DFT results

Formula; Symmetry; Theory; Elastic stiffness constant C44 [GPa]; Polycrystalline Poisson's ratio ν (Hill average); Aggregate compressional wave velocity V_P [km s⁻¹]; Polycrystalline transverse sound velocity [km s⁻¹]; Debye temperature derived from elastic moduli [K]
Fe2Pt5Ni2Si; P4/mmm; PET-OMat-S (machine-learned potential); 52.30; 0.366; 4.269; 1.962; 274.6